MnIn₁₂ (space group No. 204), at 3 GPa; LDA (VWN); density of states within about 0.4 eV of the Fermi level 0.521 states/eV per atom; spin polarisation near the Fermi level -19.22 %; largest spin moment on one atom 3.458 μB
Nb₂SSeTe₂ (space group No. 156); rVV10; density of states within about 0.4 eV of the Fermi level 0.789 states/eV per atom
MnFe₃N₄ (space group No. 7); SCAN+rVV10; density of states within about 0.4 eV of the Fermi level 0.614 states/eV per atom
Co₂P (space group No. 139); PBEsol (remark: doubtful); density of states within about 0.4 eV of the Fermi level 0.699 states/eV per atom
Co₄Au₅ (space group No. 139), spins ferromagnetic; LDA (VWN); density of states within about 0.4 eV of the Fermi level 1.121 states/eV per atom; spin polarisation near the Fermi level -73.15 %; largest spin moment on one atom 1.770 μB
pyrite-type IrO₂, +3% biaxial strain in the (001) plane, other dimensions held; PBEsol; density of states within about 0.4 eV of the Fermi level 0.647 states/eV per atom; energy relative to the unstrained cell 36.40 meV/atom; mean in-plane stress, positive in tension 19.25 GPa
Nb₂Se₅ (space group No. 51); r2SCAN; density of states within about 0.4 eV of the Fermi level 0.665 states/eV per atom
CsCl-type CoSi, no spin; PBEsol; density of states within about 0.4 eV of the Fermi level 0.911 states/eV per atom; energy relative to the ferromagnetic start 11.27 meV per Co atom
Hf2MnCdC (space group P4/mmm); GAM (remark: doubtful: a missing or small moment may come from starting with too little spin, or none); density of states within about 0.4 eV of the Fermi level 0.579 states/eV per atom
Ga2B4N5As (space group P3m1), on the lattice of Ga2B4N5P; LDA; density of states within about 0.4 eV of the Fermi level 0.235 states/eV per atom
AuCo₅Sn₆ (space group No. 164); PBEsol; density of states within about 0.4 eV of the Fermi level 0.791 states/eV per atom; spin polarisation near the Fermi level -27.68 %; largest spin moment on one atom 0.842 μB
HfCo₂Sn (space group No. 131), spins alternating (110) planes; r2SCAN; density of states within about 0.4 eV of the Fermi level 0.638 states/eV per atom; largest spin moment on one atom 1.071 μB
HfNbS₄ (space group No. 164), +2.4% uniaxial strain along [1-100], other dimensions held; LDA; density of states within about 0.4 eV of the Fermi level 0.383 states/eV per atom
Zr₅BSn₃ (space group No. 193), -0.5% uniaxial strain along [1-100]; r2SCAN; density of states within about 0.4 eV of the Fermi level 0.547 states/eV per atom; energy relative to the unstrained cell 0.335 meV/atom; uniaxial stress, positive in tension -1.026 GPa
Ti₄GaC₃ (space group No. 194), +1% biaxial strain in the (0001) plane; r2SCAN; density of states within about 0.4 eV of the Fermi level 0.242 states/eV per atom; energy relative to the unstrained cell 3.297 meV/atom; mean in-plane stress, positive in tension 4.447 GPa
NbPt₃S₈ (space group No. 164); PBEsol; density of states within about 0.4 eV of the Fermi level 0.202 states/eV per atom
GaSb (space group No. 205), +1.6% biaxial strain in the (111) plane; MS1; density of states within about 0.4 eV of the Fermi level 0.182 states/eV per atom
Rh₆PdCu (space group No. 12), +1.5% biaxial strain in the (001) plane; HISS; density of states within about 0.4 eV of the Fermi level 0.788 states/eV per atom
ReWS₃Se (space group No. 156); rVV10; density of states within about 0.4 eV of the Fermi level 0.495 states/eV per atom; spin polarisation near the Fermi level 14.98 %; shear modulus (Hill average) 23.86 GPa; Young's modulus (Hill average) 61.61 GPa; elastic constant C11 120.1 GPa; elastic constant C12 60.79 GPa
FeCoAl₂ (space group No. 139); PBEsol; density of states within about 0.4 eV of the Fermi level 1.022 states/eV per atom; energy relative to the P4/mmm order with 33% unlike pairs -1.101 meV/atom
Ni2In-type Mn₂Sn (space group No. 194), spins ferromagnetic; WC; density of states within about 0.4 eV of the Fermi level 0.866 states/eV per atom; spin polarisation near the Fermi level -28.36 %; largest spin moment on one atom 2.830 μB
HfTiIr₄Zn₂ (space group No. 123), P4/mmm order with 100% unlike pairs; rev-vdW-DF2; density of states within about 0.4 eV of the Fermi level 0.248 states/eV per atom
Pt16ZrBi (space group C2/m); PBEsol; density of states within about 0.4 eV of the Fermi level 0.921 states/eV per atom; shear modulus (Hill average) 72.47 GPa; Young's modulus (Hill average) 198.4 GPa; Poisson's ratio (Hill average) 0.369; longitudinal speed of sound in a polycrystal 4.162 km/s; transverse speed of sound in a polycrystal 1.899 km/s
Sn₄TiSe₈Te₂ (space group No. 156); r2SCAN+rVV10; density of states within about 0.4 eV of the Fermi level 0.273 states/eV per atom
SrNiIn (space group Pnma), on the lattice of SrPtIn; HSEsol+SOC; density of states within about 0.4 eV of the Fermi level 0.516 states/eV per atom
Ta₃ReS₈ (space group No. 187), +4.5% biaxial strain in the (0001) plane, other dimensions held; LDA; density of states within about 0.4 eV of the Fermi level 0.638 states/eV per atom
Zr₂W₃TiC₆ (space group No. 99), -1% biaxial strain in the (100) plane; vdW-DF; density of states within about 0.4 eV of the Fermi level 0.400 states/eV per atom
Al₉In₃N₂ (space group No. 164); r2SCAN; density of states within about 0.4 eV of the Fermi level 0.323 states/eV per atom
Nb₃MoAl₄ (space group No. 25); vdW-DF2; density of states within about 0.4 eV of the Fermi level 0.718 states/eV per atom
TaW4MoN6 (space group P-6m2), +1.5% biaxial strain in the (11-20) plane; r2SCAN; density of states within about 0.4 eV of the Fermi level 0.487 states/eV per atom; energy relative to the unstrained cell 10.56 meV/atom; mean in-plane stress, positive in tension 11.00 GPa
Cr₂CN (space group No. 59); PBEsol; density of states within about 0.4 eV of the Fermi level 0.498 states/eV per atom; energy relative to the P-6m2 order 8.839 meV/atom
Pt₄ZrSTe₉ (space group No. 8), on the lattice of Hf4ZrSTe9; HSE06; density of states within about 0.4 eV of the Fermi level 0.193 states/eV per atom